| compound | symmetry | case | functional | remark | result |
|---|---|---|---|---|---|
| gas-phase reaction PH2(OiPr) → PH3 + Me2CO | - | - | PBE0-D3(BJ) | - | absolute wavenumber of the transition state's imaginary normal mode 1041 cm^-1; TS C-H bond distance (cleaving bond) 1.351 Å; TS P-O bond distance (cleaving bond) 1.992 Å; P···H separation in the TS structure for the nascent bond 1.583 Å |
| Rh2Si | Pnma | Cl on Rh's site, the 4c Rh site whose nearest neighbor is Si at 2.47 Å | RPBE + defect scattering theory | not checked against measurements | orientationally averaged specific residual resistivity (dilute limit) 61.0 μΩ cm per at.% |
| aqueous reaction with reactants Si(OH)2(CH3)(OSiH3) and HF and products CH4 and SiF(OH)2(OSiH3) | - | purely implicit solvation in pure water, undissociated molecules at 1 M | r2SCAN-D4/SMD//B3LYP-D4 | checked against only a few measurements; the continuum hydrates HF too weakly | Gibbs free energy of reaction at 25 °C -138.4 kJ/mol |
| non-crystalline Ta2O5 with 4.7 surface OH groups per square nanometer | - | reaction C5H7O2* + H2 → Hacac + H* at a full inhibitor layer of acetylacetone (enol) (bound by Hacac + OH* → C5H7O2* + H2O; 3.1 per nm²), in-plane cell area 1.27 nm² | optB88-vdW//r2SCAN+rVV10 | r2SCAN+rVV10 missed its lab check on layers' densities and losses; one patch of a glass that a learned potential made; the slab has a lower form | reaction barrier from the adsorbed state 1.27 eV; ΔE‡ relative to the separated reactants 1.14 eV; adsorbed-product state energy with respect to the isolated reactants 1.15 eV; overall reaction energy, separated reactants to separated products 2.34 eV; energy cost of desorbing the volatile by-product 1.19 eV |
| polar orthorhombic (Pca21) Hf0.5Zr0.5O2 with Y on 6.25% of the cation sites and compensating vacancies on 1.56% of the O sites | - | (001) film at -3% biaxial strain, one quasi-random Hf15Zr15Y2O63 cell, uniform polarization reversal with the polar and spacer layers swapping roles | GGA-PBEsol | the same calculation in r2SCAN+rVV10 missed its lab check; real films switch at far lower fields | intrinsic Ec from the steepest slope of the path (forward) 9.9 MV/cm; backward intrinsic coercive field (maximum-slope estimate from the switching path) 7.8 MV/cm |
| neon–lead neutral-atom pair in isolation | - | unrestricted formalism, lowest electronic state obtained | scalar-relativistic r2SCAN | - | ⟨S²⟩ value at R = 1.2 Å 2.01; ⟨S²⟩ value at R = 1.3 Å 2.01; ⟨S²⟩ value at R = 1.4 Å 2.01; ⟨S²⟩ value at R = 1.5 Å 2.01; ⟨S²⟩ value at R = 1.6 Å 2.01; ⟨S²⟩ value at R = 1.8 Å 2.01 |
| amorphous In2O3 (a-In2O3) | - | O atom (neighbours In at 2.05 Å (which has 5 O), In at 2.09 Å (5 O), In at 2.17 Å (5 O); 2.78 Å from the defect) at an O vacancy (charge +2; the missing O was bonded to 4 In; nearest metals In at 2.1 Å, In at 2.2 Å, In at 2.9 Å, In at 3.0 Å and In at 3.9 Å) | r2SCAN ΔSCF | not checked against measurements; a learned potential made the glass; without the cell's charged background, about 0.2 eV higher per unit of positive charge | O 1s XPS binding energy shift vs. the mean over O atoms in the defect-free film 0.52 eV |
| all-amorphous SiO2-on-InGaZnO4 stack | - | O atom (bonded to 1 H at 0.98 Å, 1 Ga at 1.86 Å and 1 In at 2.10 Å; bonded to the added H; 1.3 Å into the amorphous InGaZnO4 from the interface) at an O vacancy with added 2 H (charge +4; 0.8 Å into the amorphous SiO2 from the interface) in a stack | PBEsol ΔSCF on HSE06 geometries | atoms' shifts narrowly missed their lab check; one small model of the interface; includes a wider rearrangement of the stack; the passivant doesn't stay bonded at the defect | O 1s binding energy shift relative to the average inside the defect-free amorphous InGaZnO4 2.22 eV; initial-state component of the O 1s binding-energy shift, referenced to the average peak position inside the pristine a-InGaZnO4 1.34 eV; screening contribution to the O 1s binding-energy shift with respect to the average inside the a-InGaZnO4 without the defect 0.88 eV |